| Compound | Space group | Functional | Calculated band gap [eV] |
|---|---|---|---|
| Sr6YAl(BO3)6 | R-3, No. 148 | DFT-HSE06 | 6.82 |